Formula	Space group	System	Functional	Remark	Result
BaCoAuP	P4/nmm, No. 129	-	PBEsol	-	net magnetization 0.10 μB/atom
Lu<sub>5</sub>Ge<sub>3</sub>C	P6<sub>3</sub>/mcm, No. 193	point defect Va<sub>C</sub><sup>×</sup>, vs. pure elements, 36 atoms/cell	HSE06	doubtful: it includes the strain energy of another functional's geometry	defect formation enthalpy ΔH<sub>f</sub> -1.12 eV
Bi<sub>4</sub>Ge<sub>3</sub>O<sub>12</sub>	I-43d, No. 220	point defect Ru<sub>Bi</sub>, on 1 of 8 sublattice sites	PBEsol	-	substitution energy E<sub>sub</sub> 3.67 eV
TiMoS2Se2	P3m1	Cl substituting for S (next to 3 Ti), 1 in 8	r2SCAN	doubtful: it includes the strain energy of another functional's geometry	substitution energy E<sub>sub</sub> -0.64 eV
CsPH	P1, No. 1	point defect Rb<sub>Cs</sub> (10-fold site), on 1 of 12 sublattice sites	r2SCAN	-	substitution energy E<sub>sub</sub> 0.13 eV
Rb<sub>2</sub>AsP<sub>2</sub>	Fmmm, No. 69	point defect Va<sub>Rb</sub><sup>×</sup> (8-fold site), 50-site supercell	PBEsol	doubtful	total spin magnetic moment of the cell 0.463 Bohr magnetons; maximum site-projected spin moment 0.014 Bohr magnetons
chalcopyrite GaAlAs<sub>2</sub>	I-42d, No. 122	point defect Ga<sub>As</sub><sup>×</sup>, 40-site supercell	rMS-RPBEl	-	total spin magnetic moment of the cell 1.921 Bohr magnetons; maximum site-projected spin moment 0.296 Bohr magnetons
In2TeSe	P-3m1	sheet, 1 layer	r²SCAN+D3(BJ)	-	effective mass of electrons 0.19 m_0
MgSiO<sub>3</sub>	Imm2, No. 44	point defect Va<sub>O</sub><sup>×</sup> (site 4 of 4), 30-site supercell	r2SCAN	-	average outward relaxation of the first-neighbor shell around the defect -0.079 Å; largest host-atom relaxation distance 0.173 Å
Hf<sub>5</sub>MnFe<sub>4</sub> (1 1 0) surface	P4/mmm, No. 123	d<sub>slab</sub> = 4.4 Å	PBEsol	-	density of states N(E) averaged over approximately E<sub>F</sub> ± 0.2 eV 1.484 states/eV per atom; spin polarization near the Fermi level -51.31 %; maximum site-projected spin moment 2.280 Bohr magnetons
FeCo<sub>5</sub> (0 1 0) surface	Cmmm, No. 65	d<sub>slab</sub> = 21.0 Å	HSE06	-	net magnetization 2.06 μB/atom
Cd<sub>2</sub>HgZn<sub>3</sub>Te<sub>6</sub>	P31m, No. 157	-	LDA	-	heat of formation -0.22 eV per atom
NaY<sub>3</sub>SiS<sub>7</sub>	P6<sub>3</sub>, No. 173	point defect Si<sub>i</sub><sup>×</sup>, 24-site supercell	DD-r²SCANH	-	calculated width of the largest electronic gap close to E<sub>F</sub> 2.020 eV; calculated HOMO-LUMO energy gap ΔE<sub>HL</sub> 2.020 eV
TiRuNiAl	F-43m	Mn substituting for Ni, 1 in 8	SevenNet-l3i5 (machine-learned potential)	-	substitution energy E<sub>sub</sub> -0.34 eV
BiInNi<sub>2</sub>O<sub>6</sub>	R3, No. 146	point defect Va<sub>Ni</sub><sup>×</sup> (site 1 of 2), 40-site supercell	r2SCAN	-	density of states N(E) averaged over approximately E<sub>F</sub> ± 0.4 eV 0.349 states/eV per atom
Ti5Ge3	P63/mcm	Cu substituting for Ge, 1 in 12	r²SCAN+rVV10	-	substitution energy E<sub>sub</sub> 2.06 eV
Sc<sub>4</sub>CrCuC<sub>4</sub>	Cm, No. 8	-	PBEsol	doubtful: the average over energy may be far from the value at the Fermi level itself, and can even change the other way	density of states N(E) averaged over approximately E<sub>F</sub> ± 0.4 eV 0.434 states/eV per atom
HfTiS<sub>4</sub> (0 0 1) surface	P2<sub>1</sub>, No. 4	d<sub>slab</sub> = 12.2 Å	BLYP	-	calculated E<sub>g</sub> 0.69 eV
VO<sub>2</sub>(R)	-	(1 0 1) surface plane, d<sub>slab</sub> = 11.9 Å	LDA	doubtful: it includes the strain energy of another functional's geometry	surface formation energy 1.34 J/m^2
InSiTe<sub>3</sub>	P-31m, No. 162	nanosheet, thickness of 3 layers	HSE06+D3	-	average nearest-neighbour interatomic distance 2.561 Å; thickness between the outermost atoms 18.30 Å; average interlayer distance d 7.264 Å
WC-type ZrTe	-	point defect Ca<sub>Zr</sub>, x_Ca = 5.56%	PBEsol	-	density of states N(E) averaged over approximately E<sub>F</sub> ± 0.4 eV 0.424 states/eV per atom
BaMnPF	P4/nmm	neutral Mn vacancy, 32-atom cell	PBEsol	-	density of states N(E) averaged over approximately E<sub>F</sub> ± 0.4 eV 0.505 states/eV per atom; total spin magnetic moment of the cell 9.05 Bohr magnetons; maximum site-projected spin moment 2.139 Bohr magnetons
WMo2CrN4	P-6m2	P substituting for N (next to 3 Mo and 3 W), 1 in 16	r2SCAN	-	density of states N(E) averaged over approximately E<sub>F</sub> ± 0.4 eV 0.549 states/eV per atom
RuNi<sub>4</sub>Al<sub>5</sub>	P4/m, No. 83	-	r2SCAN	-	density of states N(E) averaged over approximately E<sub>F</sub> ± 0.2 eV 0.442 states/eV per atom